DFT results

We ran r²SCAN on a hydrogen interstitial defect adjacent to aluminum substituting for hafnium (H_i–Al_Hf) in HfZrO4 [Pc] (polar orthorhombic phase, Hf and Zr in alternate (001) planes, charge 0, C1 symmetry, local vibrational mode: the 2nd highest of 2, a bend or wag of H across its bond to O) and found that its isotope shift of the harmonic wavenumber (D in place of the defect's H) is -289.4 cm-1, its harmonic H/D wavenumber ratio (D in place of the defect's H) is 1.360 and its isotope shift of the harmonic wavenumber (¹⁸O in place of ¹⁶O at an O 0.98 Å from the defect's H) is -2.0 cm-1. When a hydrogen interstitial defect adjacent to interstitial carbon (H_i–C_i) in 4H-SiC (4H polytype, charge 0, Cs symmetry, local vibrational mode: the 6th highest of 7) is calculated with r²SCAN (remark: may lie within the host's longitudinal optical band), the isotope shift of the harmonic wavenumber (¹³C in place of ¹²C at the defect's C) is -19.9 cm-1. When C on Al's site next to interstitial H in α-Al2O3 [R-3c] (charge +2, C1 symmetry, local vibrational mode: the highest of 6, mainly a stretch of O-H) is calculated with r²SCAN (remark: may depend on the cell's size and k-points; rough, as the stretch pulls hard on its neighbours), the isotope shift of the harmonic wavenumber (D in place of the defect's H) is -777.3 cm-1, the harmonic H/D wavenumber ratio (D in place of the defect's H) is 1.369 and the isotope shift of the harmonic wavenumber (¹⁸O in place of ¹⁶O at an O 1.01 Å from the defect's H) is -9.9 cm-1. We ran r²SCAN on a vacancy of Si next to interstitial H in beta-Si3N4 [P63/m] (charge -3, Cs symmetry, local vibrational mode: the highest of 2 found about its light atoms, mainly a stretch of N-H) and found that its isotope shift of the harmonic wavenumber (D in place of the defect's H) is -877.5 cm-1, its harmonic H/D wavenumber ratio (D in place of the defect's H) is 1.368 and its isotope shift of the harmonic wavenumber (¹⁵N in place of ¹⁴N at an N 1.03 Å from the defect's H) is -7.1 cm-1. When an oxygen interstitial defect adjacent to a hydrogen interstitial defect (O_i–H_i) in zinc blende SiGe (an ordered alloy, charge -1, Cs symmetry, local vibrational mode: the 3rd highest of 8, shared by the defect's O and H) is calculated with r²SCAN, the isotope shift of the harmonic wavenumber (¹⁸O in place of ¹⁶O at the defect's O) is -27.1 cm-1 and the isotope shift of the harmonic wavenumber (³⁰Si in place of ²⁸Si at a Si 1.60 Å from the defect's H) is -7.3 cm-1. When silicon substituting for indium (Si_In) in bixbyite In2O3 (charge +1, S6 symmetry, local vibrational mode: the 2nd highest of 3 found about its light atoms, in a phonon gap) is calculated with r²SCAN (remark: its lab check passed, but had no case like this; further local modes may be missing; may lie within the host's longitudinal optical band), the isotope shift of the harmonic wavenumber (³⁰Si in place of ²⁸Si at the defect's Si) is -1.0 cm-1. When phosphorus substituting for nitrogen adjacent to calcium substituting for gallium (P_N–Ca_Ga) in alpha-GaN (charge +1, C1 symmetry, local vibrational mode: the highest of 3, in a phonon gap) is calculated with r²SCAN (remark: its lab check passed, but had no case like this), the isotope shift of the harmonic wavenumber (¹⁵N in place of ¹⁴N at an N 1.82 Å from the defect's P) is -3.7 cm-1. When interstitial oxygen adjacent to silicon substituting for gallium (O_i–Si_Ga) in InGaZnO4 [P2/m] (Ga and Zn ordered in rows, charge -1, C1 symmetry, local vibrational mode: the 3rd highest of 4) is calculated with r²SCAN (remark: its lab check passed, but had no case like this), the isotope shift of the harmonic wavenumber (³⁰Si in place of ²⁸Si at the defect's Si) is -4.5 cm-1, the isotope shift of the harmonic wavenumber (¹⁸O in place of ¹⁶O at the defect's O) is -4.4 cm-1 and the isotope shift of the harmonic wavenumber (¹⁸O in place of ¹⁶O at an O 1.70 Å from the defect's Si) is -18.5 cm-1. We ran r²SCAN on a hydrogen interstitial defect adjacent to titanium substituting for hafnium (H_i–Ti_Hf) in monoclinic HfO2 [P21/c] (charge +1, C1 symmetry, local vibrational mode: the highest of 2, mainly a stretch of O-H) and found that its isotope shift of the harmonic wavenumber (D in place of the defect's H) is -978.5 cm-1, its harmonic H/D wavenumber ratio (D in place of the defect's H) is 1.376 and its isotope shift of the harmonic wavenumber (¹⁸O in place of ¹⁶O at an O 0.97 Å from the defect's H) is -11.0 cm-1. When Sc on Al's site next to interstitial H in wurtzite AlN [P63mc] (charge -1, Cs symmetry, local vibrational mode: the highest of 3, mainly a stretch of Sc-H) is calculated with r²SCAN, the isotope shift of the harmonic wavenumber (D in place of the defect's H) is -503.2 cm-1 and the harmonic H/D wavenumber ratio (D in place of the defect's H) is 1.398. We ran r²SCAN on carbon substituting for oxygen adjacent to carbon substituting for oxygen (C_O–C_O) in monoclinic ZrO2 (charge +4, at a 3-fold site of O, C1 symmetry, local vibrational mode: the 2nd highest of 3) (remark: its lab check passed, but had no case like this) and found that its isotope shift of the harmonic wavenumber (¹³C in place of ¹²C at both of the defect's C) is -30.0 cm-1. We ran r²SCAN on C on O's site next to interstitial H in alpha-quartz SiO2 [P3221] (charge 0, C1 symmetry, local vibrational mode: the 2nd highest of 2, a bend or wag of H across its bond to C, in a phonon gap) (remark: its lab check passed, but had no case like this) and found that its isotope shift of the harmonic wavenumber (¹³C in place of ¹²C at the defect's C) is -8.2 cm-1. When silicon substituting for indium adjacent to a phosphorus antisite on the indium site (Si_In–P_In) in cubic InP [F-43m] (charge +1, Cs symmetry, local vibrational mode: the 7th highest of 10 found about its light atoms, in a phonon gap) is calculated with r²SCAN (remark: its lab check passed, but had no case like this; the defect has a further local mode, which wasn't calculated; further local modes may be missing), the isotope shift of the harmonic wavenumber (³⁰Si in place of ²⁸Si at the defect's Si) is -0.5 cm-1. When B on Si's site next to interstitial Li in diamond cubic Si [Fd-3m] (charge 0, C3v symmetry, local vibrational mode: the 2nd highest of 2, 2-fold degenerate) is calculated with r²SCAN, the isotope shift of the harmonic wavenumber (¹⁰B in place of ¹¹B at the defect's B) is 20.4 cm-1. We ran r²SCAN on B on Mg's site next to a vacancy of O in MgO [Fm-3m] (charge +3, Cs symmetry, local vibrational mode: the 3rd highest of 4, mostly of atoms other than the defect's B) (remark: its lab check passed, but had no case like this) and found that its isotope shift of the harmonic wavenumber (¹⁰B in place of ¹¹B at the defect's B) is 1.8 cm-1. When a vacancy of As next to interstitial H in CuAu-I ordered InGaAs2 [P-4m2] (In and Ga in alternate (001) planes (the real alloy is mostly random), charge 0, Cs symmetry, local vibrational mode: the 2nd highest of 3, a bend or wag of H across its bond to Ga) is calculated with r²SCAN (remark: the structure may be metastable in r2SCAN; less sure, as it changed much in a smaller cell), the isotope shift of the harmonic wavenumber (D in place of the defect's H) is -143.9 cm-1 and the harmonic H/D wavenumber ratio (D in place of the defect's H) is 1.390.